Simulation summary

r2SCAN+rVV10 predicts that polar orthorhombic (Pca21) Hf0.5Zr0.5O2 with Ti on 12.5% of the cation sites ((001) film at 0% biaxial strain, one quasi-random Hf14Zr14Ti4O64 cell, uniform polarization reversal with the polar and spacer layers swapping roles) (remark: not checked against measurements) has a ferroelectric switching barrier of 51.4 meV per formula unit, a ΔE(reversed − initial), same dopant site occupancy of 0.2 meV per formula unit and a half of the polarisation reversal 2P_s along the c-axis of 52.3 μC/cm2.

DFT-r2SCAN gives an O atom (bonded to 2 In and 2 Zn; 3.21 Å from the defect) at interstitial H (charge +1; as a hydroxyl; nearest metals Ga at 2.5 Å, Zn at 2.6 Å, Ga at 2.7 Å, In at 2.7 Å and In at 2.8 Å) in amorphous oxide with a metal composition of In:Ga:Zn = 1:1:2 (remark: such values missed their lab check; a learned potential made the glass; includes a lasting rearrangement of the glass) a NQCC C_Q for ¹⁷O of 1.15 MHz and a η (EFG) of 0.61.